First-principles data

We ran PBEsol on r²SCAN+rVV10 geometries on a free-standing (110) film of 6 cation layers cut from tetragonal (P42/nmc) Hf0.5Zr0.5O2 (indexed on a 3.6 × 3.6 × 5.2 Å cell, Hf and Zr in alternate planes, with 1 NH3 taken up on each face per 26 Å² cell) (remark: not checked against measurements; it may have no barrier to the lower form; only metastable) and found that its surface energy per unit area (mean of both faces, relative to the crystal and free NH3 at 0 K) is 1.11 J/m^2, its energy with respect to the bulk monoclinic (P21/c) phase and isolated NH3 at 0 K is 410.0 meV per cation and its average adsorption energy E_ads per NH3 molecule, referenced to the clean slab (negative if favourable) is -1.228 eV.
We ran one-shot HSE06 on r²SCAN+rVV10 orbitals and geometries on an isolated slab with 5 metal-atom layers built from bulk P21/c ZrO2 in the (111) orientation (3 H2O adsorbed on each surface per 49 Å² cell) (remark: the same calculation in r2SCAN+rVV10 missed its lab check) and found that its surface energy per unit area (mean of both faces, relative to the crystal and free H2O at 0 K) is 0.09 J/m^2 and its average adsorption energy E_ads per H2O molecule, referenced to the clean slab (negative if favourable) is -1.183 eV.
When a free-standing (100) film of 8 cation layers cut from tetragonal (P42/nmc) HfO2 (indexed on a 3.6 × 3.6 × 5.2 Å cell, with 1 NH3 taken up on each face per 37 Å² cell) is calculated with PBEsol on r²SCAN+rVV10 geometries (remark: not checked against measurements; it may have no barrier to the lower form; only metastable), the surface energy per unit area (mean of both faces, relative to the crystal and free NH3 at 0 K) is 0.93 J/m^2 and the energy with respect to the bulk monoclinic (P21/c) phase and isolated NH3 at 0 K is 400.2 meV per cation.